Computed values

At the RPBE//r²SCAN+rVV10 level, the reaction N(surface) + 3/2 Cl2(g) → 3 Cl(surface) + 1/2 N2(g) on initially bare NbN(100), after replacing 1.3 N per nm² by 3 Cl each (0.78 nm² cell) (remark: not checked against measurements) shows a coverage-averaged reaction energy, 0 → this coverage of -4.74 eV.
According to HSE06//r²SCAN+rVV10, the reaction OH(surface) + HBr(g) → Br(surface) + H2O(g) on OH-covered bixbyite-type Y2O3(111) with 3.1 nm⁻² bridge-bonded OH, after one-for-one Br-for-OH exchange of 2.1 OH nm⁻² (1.94 nm² supercell) (remark: not checked against measurements) has a coverage-averaged reaction energy, 0 → this coverage of -1.01 eV and a mean ΔE_rxn from 1.0 nm⁻² up to this coverage of -0.80 eV.
According to RPBE//r²SCAN+rVV10, the reaction O(surface) + 2 HBr(g) → 2 Br(surface) + H2O(g) on initially bare rutile SnO2(110), after replacing 3.1 O per nm² by 2 Br each (1.29 nm² cell) (remark: not checked against measurements; sensitive to the slab's thickness) has a coverage-averaged reaction energy, 0 → this coverage of -1.12 eV and a mean ΔE_rxn from 2.3 nm⁻² up to this coverage of -0.26 eV.
At the rev-vdW-DF2//r²SCAN+rVV10 level, the reaction HF(g) → HF(surface, split or whole) on GaN(10-10):OH,H (one OH per top Ga, one H per top N) + 1.0 HF nm⁻² (0.99 nm² supercell) (remark: not checked against measurements; a rebuilt layer, which a real surface needn't reach) shows a coverage-averaged reaction energy, 0 → this coverage of -1.12 eV.
According to HSE06//r²SCAN+rVV10, the reaction O(surface) + 1/2 S2(g) → S(surface) + 1/2 O2(g) on initially bare tetragonal SrTiO3(001), SrO-ended, after replacing 7.4 O per nm² by S (1.21 nm² supercell) (remark: not checked against measurements; a rebuilt layer, which a real surface needn't reach) has a coverage-averaged reaction energy, 0 → this coverage of 1.36 eV.
According to rev-vdW-DF2//r²SCAN+rVV10, the reaction HF(g) → F(surface) + 1/2 H2(g) on bare W(100) following fluorine adsorption, 7.5 × 10¹⁴ cm⁻² F added (0.80 nm² supercell) (remark: r2SCAN+rVV10 missed its lab check; r2SCAN+rVV10's magnetism here may be an artefact) has a coverage-averaged reaction energy, 0 → this coverage of -1.79 eV.
According to r²SCAN+rVV10, the reaction HF(g) → HF(surface, split or whole) on rearranged form of bare β-Si3N4(0001), after adsorbing 0.7 HF per nm² (1.50 nm² cell) (remark: not checked against measurements; its edge-sharing tetrahedra may be unusually reactive) has a coverage-averaged reaction energy, 0 → this coverage of -4.32 eV.
At the r²SCAN+rVV10 level, the reaction 1/2 Br2(g) → Br(surface) on initially bare Rh(111), after adsorbing 8.0 Br per nm² (0.75 nm² cell) (remark: this method missed its lab check; r2SCAN+rVV10's magnetism here may be an artefact) shows a coverage-averaged reaction energy, 0 → this coverage of -1.85 eV and a mean ΔE_rxn from 5.4 nm⁻² up to this coverage of -0.81 eV.
According to HSE06//r²SCAN+rVV10, the reaction HCl(g) → Cl(surface) + 1/2 H2(g) on Si(111) slab with Cl surface coverage of 15.6 atoms per square nanometre, built from the bare (2×2) surface with adatoms and rest atoms (1.53 nm² supercell) (remark: r2SCAN+rVV10 missed its lab check on metals; a rebuilt layer, which a real surface needn't reach) has a coverage-averaged reaction energy, 0 → this coverage of -0.87 eV.
According to r²SCAN+rVV10, the reaction 1/2 F2(g) → F(surface) on initially bare GaAs(110), after adsorbing 17.7 F per nm² (1.35 nm² cell) (remark: this method missed its lab check on metals; a rebuilt layer, which a real surface needn't reach) has a coverage-averaged reaction energy, 0 → this coverage of -3.44 eV and a mean ΔE_rxn from 13.3 nm⁻² up to this coverage of -3.15 eV.
According to r²SCAN+rVV10, the reaction 1/2 O2(g) → O(surface) on bare Ir(100) following oxygen adsorption, 13.6 × 10¹⁴ cm⁻² O added (1.18 nm² supercell) (remark: this method missed its lab check) has a coverage-averaged reaction energy, 0 → this coverage of -1.77 eV and a mean ΔE_rxn from 10.2 nm⁻² up to this coverage of -1.36 eV.
At the RPBE//r²SCAN+rVV10 level, the reaction HBr(g) → Br(surface) + 1/2 H2(g) on bare Ru(10-10) following bromine adsorption, 17.4 × 10¹⁴ cm⁻² Br added (0.92 nm² supercell) (remark: r2SCAN+rVV10 missed its lab check; a lower structure may exist; a rebuilt layer, which a real surface needn't reach; its electronic state is in doubt; r2SCAN+rVV10's magnetism here may be an artefact) shows a coverage-averaged reaction energy, 0 → this coverage of -0.21 eV.
According to RPBE//r²SCAN+rVV10, the reaction 1/2 H2(g) → H(surface) on wurtzite ZnO(10-10) with 8.9 H/nm² adsorbed on the bare surface (1.34 nm² supercell) (remark: not checked against measurements) has a mean ΔE_rxn from 6.0 nm⁻² up to this coverage of -0.16 eV.
At the RPA@PBEsol//r²SCAN+rVV10 level, the reaction OH(surface) + HF(g) → F(surface) + H2O(g) on hydroxylated (111) surface of MgO bearing 13.1 bridging OH groups per nm², following replacement of 1.1 of these groups per nm² with fluorine (0.92 nm² supercell) (remark: not checked against measurements) shows a coverage-averaged reaction energy, 0 → this coverage of -0.94 eV.
According to rev-vdW-DF2//r²SCAN+rVV10, the reaction H(surface) + HI(g) → I(surface) + H2(g) on H-covered 4H-SiC(0001) face (H:Si = 1:1 in the top layer) after 6.1 H per nm² are replaced by I (0.98 nm² supercell) (remark: r2SCAN+rVV10 missed its lab check on metals; on the hexagonally stacked one of this polytype's two terraces) has a coverage-averaged reaction energy, 0 → this coverage of -0.43 eV and a mean ΔE_rxn from 3.1 nm⁻² up to this coverage of -0.04 eV.
According to HSE06//r²SCAN+rVV10, the reaction H(g) → H(surface) on H-terminated Ge(110) (one H per top Ge atom) with 4.4 H per nm² additionally adsorbed (1.36 nm² supercell) (remark: r2SCAN+rVV10 missed its lab check on metals; a rebuilt layer, which a real surface needn't reach) has a coverage-averaged reaction energy, 0 → this coverage of -2.09 eV.